Calculated properties

PBEsol on HSE06 geometries predicts that La on Zr's site next to W on Hf's site in HfZrO4 (space group Pc) (polar orthorhombic phase, Hf and Zr in alternate (001) planes, charge -1, spin 1, about C1 symmetry) has a net spin on all the Hf atoms of 0.05 electrons, a net spin on all the La atoms of 0.01 electrons, a net spin on all the O atoms of 0.49 electrons, a net spin on all the W atoms of 1.35 electrons and a net spin on all the Zr atoms of 0.10 electrons.
PBEsol on HSE06 geometries gives a pair made of a Sc-on-Hf substitution and a Zr-on-Hf substitution in monoclinic hafnia (space group P2_1/c) (+1 charge state, S = 1, near-C1 symmetry) a net spin on all the Hf atoms of -0.05 electrons, a net spin on all the O atoms of 2.07 electrons, a net spin on all the Sc atoms of -0.01 electrons and a net spin on all the Zr atoms of 0.00 electrons.